We ran DD-RSH-CAM on germanium incorporated on the tungsten sublattice (Ge_W) in 2H-tungsten diselenide and found that its zero phonon line (hole capture at charge -2) is 0.89 eV, its relaxation energy (hole capture at charge -2) is 0.05 eV, its emission peak if radiative (hole capture at charge -2) is 0.83 eV and its emission width at 300 K (hole capture at charge -2) is 0.13 eV.
We ran PBEsol ΔSCF on r2SCAN+rVV10 geometries on a C atom (in C2H5O2; bonded to 3 H and C) of reacted acetic acid (turned into C2H5O2 (with H from the slab, on Si)) on Si0.5Ge0.5(100)-(2×1), with one H on each dimer atom (coverage 0.82 per nm²) (remark: not checked against measurements; one random arrangement of the alloy; other products may be lower) and found that its core-level C 1s binding-energy shift (relative to C bonded to 3 H and C in gaseous AcOH) is -1.64 eV.
When the gas-phase reaction InH2I → InH + HI is calculated with transition-state theory on r2SCAN-D4//PBE0-D3(BJ) (remark: not checked against measurements; the saddle lies below the separated products), the log10 of the high-pressure rate constant in s⁻¹ (200 °C) is -3.0, the log10 of the high-pressure rate constant in s⁻¹ (300 °C) is -0.1 and the log10 of the high-pressure rate constant in s⁻¹ (400 °C) is 1.9.
When an adlayer of atomic N on Sc/Si-terminated ScSi(010) (axes c < a < b) (1.16 nm² cell) is calculated with optB88-vdW//rev-vdW-DF2 (remark: not checked against measurements; the surface itself rearranges), the mean formation energy per adsorbate (14.6 per nm², against N2(g)) is -1.52 eV and the mean formation energy per adsorbate (15.5 per nm², against N2(g)) is -1.48 eV.